Q: What does PBEsol on HSE06 geometries give for a nearest-neighbor V_O–Hf_Al pair in theta-Al2O3 [C2/m] (charge 0, spin 1/2, on the Al site with 6 O at a mean 1.93 Å and the O site with 3 Al at a mean 1.79 Å, about Cs symmetry, nucleus: Al with 4 O at 1.74 to 1.80 Å, 5.07 Å from the atom with the most spin, mean of 2 alike)?
A: The quadrupole coupling constant CQ(²⁷Al) is 5.24 MHz and the Voronoi spin population of the atom is 0.004 electrons.

Task: estimate the PBEsol + harmonic transition-state theory on rescaled r2SCAN geometries and vibrations result for F diffusing interstitially in ZrC [Fm-3m] (resting state: F_C + kicked-out C) (remark: not checked against measurements; most of the impurity would be trapped at vacancies, so a measured diffusivity would be lower; reaching this path from the most stable site may cost more).
Answer: log10 of the diffusion coefficient in m²/s at 100 °C -53.0, log10 of the diffusion coefficient in m²/s at 400 °C -32.8, log10 of the diffusion coefficient in m²/s at 800 °C -23.4, Arrhenius activation energy Ea of diffusion at 400 °C 3.36 eV and log10 D0 (D0 in m²/s, T = 400 °C) -7.6

Task: estimate the PBEsol on HSE06 geometries result for Pt on Si's site next to Se on Si's site in diamond cubic Si [Fd-3m] (charge 0, spin 1, about C3v symmetry, nucleus: Si with 4 Si at 2.36 Å, 5.94 Å from the atom with the most spin, mean of 6 alike) (remark: the ground state is unsure; a mean over unlike nuclei or directions; not a gapped ground state in this method; sensitive to the k-mesh).
Answer: Voronoi spin population of the atom 0.019 electrons

Task: estimate the DFT (r2SCAN) result for near-interfacial V_O in an amorphous HfO2/Al2O3 bilayer, both layers amorphous (0.9 Å from interface 1 in a-Al2O3, coordinated by 2 Al and 1 Hf, EF at the a-HfO2 VBM, chemical potential referenced to O2 molecules) (remark: one site in one model; a lower structure may be missing; not checked against measurements).
Answer: formation energy of the +2 charge state 1.17 eV

Q: What does rev-vdW-DF2 give for the band of the W-F stretch of F bonded to W (mixed with the bend of OH bonded to two Zn; the lower in wavenumber of 2 such; 2 modes per cell) at the reacting site after the step O-H* + WF6 → O-WF5* + HF on amorphous InGaZnO4 with 6.9 OH per nm² (1.2 nm² cell) (remark: not checked against measurements; one small patch, and a learned potential made the glass; the product may have lower forms)?
A: The out-of-plane IR intensity per cell is 35 km/mol.

Q: What does RPBE//r2SCAN+rVV10 give for the ligand transfer Cl* + CF3COOH → CF3COO* + HCl, which hands CF3COO to a top Hf atom (originally bonded to 4 O and 3 Cl) on chlorinated monoclinic HfO2(-111), with 9.2 Cl per nm² (1.31 nm² cell) (remark: not checked against measurements; a far lower form of the product probably exists; includes the strain of a crowded layer)?
A: The reaction energy to the adsorbed products, referenced to the separated reactants, excluding desorption is 0.80 eV.

Q: What does r2SCAN+rVV10//rev-vdW-DF2 give for the reaction Mo((CH3)3CN)2(N(CH3)2)2(g) + CH3CH(CH3)OH(g) → Mo(s) + 2 CH3C(CH3)NH(g) + CH3C(CH3)O(g) + 2 CH3NCH2(g) + 2 CH4(g) (remark: this method missed its lab check, putting depositions too far uphill)?
A: The ΔE_elec of reaction is 2.88 eV, the reaction free energy at 200 °C with each gas at 1 bar is -1.41 eV, the reaction free energy at 300 °C with each gas at 1 bar is -2.21 eV and the reaction free energy at 400 °C with each gas at 1 bar is -3.00 eV.

Task: estimate the rev-vdW-DF2//r2SCAN+rVV10 result for the etch reaction InF3(s) + 3 H2O(g) → In(OH)3(g) + 3 HF(g) of bulk InF3 [R-3c] (remark: only r2SCAN+rVV10 has a lab check's verdict).
Answer: overall ΔE per removed atom 3.72 eV

Task: estimate the rev-vdW-DF2//r2SCAN+rVV10 result for the etch step Cl2(g) → Cl (on its neighbour Ge) + Cl (on the site's own Ge), with the surface's Ge-Ge (the named bond) parted (the first reaction of Cl2 near the Ge-Ge chain bond of (*Ge)(*GeF)GeF2; once the site has reacted with 1 F2) on Ge(110), with one F on each top Ge atom (1.36 nm² cell) (remark: not checked against measurements).
Answer: binding energy of the reactant on the surface before reaction (negative if bound) -0.29 eV and reaction energy with the separated reactants as the zero of energy -2.08 eV

Task: estimate the DD-PBE0 on HSE06 geometries result for a nearest-neighbor Na_i–Sn_Si pair in quartz (SiO2) [P3221] (charge 0, spin 1/2, about C1 symmetry, nucleus: Si with 4 O at 1.60 to 1.63 Å, 3.11 Å from the atom with the most spin).
Answer: Voronoi spin population of the atom -0.001 electrons

Q: What does DFT (r2SCAN) give for Mg at the Σ13 (31-40)[0001] symmetric tilt grain boundary in hcp Ru (area per solute atom of 0.83 nm²) (remark: only its sign was checked against measurements; the host has moments that may be an artifact)?
A: The ΔW_sep per solute atom (Rice-Wang), as-cleaved solute site, negative for embrittlement is -0.76 eV and the ΔW_sep (solute at its as-cleaved surface site) is -0.15 J/m².

Task: estimate the DFT (r2SCAN) result for Mg replacing Si at a (011) twin boundary in NiSi (MnP-type) (solute coverage 1.51 atoms/nm²) (remark: not checked against measurements; the solute's site lies off the boundary plane).
Answer: segregation energy relative to the equivalent site in bulk NiSi (negative if bound), most stable site 0.09 eV